Computed values

monoclinic zirconia [P21/c], tungsten atom occupying a zirconium lattice site, charge +1, spin 1/2, about C1 symmetry, nucleus: Zr with 7 O at 2.04 to 2.27 Å, 3.33 Å from the atom with the most spin / DD-PBE0 on HSE06 geometries (remark: hardly checked against measurements for such a metal; the isotropic part lacks core polarization) / axial hyperfine parameter b of ⁹¹Zr (defined by A∥ = a + 2b) -0.58 MHz